Computed values

formula; symmetry; functional; electrons per atom (filled shells, Ga 4p); band centre from the Fermi level (filled shells, Ga 4p) [eV]
YIr₂Ga₂; I4/mmm, No. 139; r2SCAN; 2.4; -3.37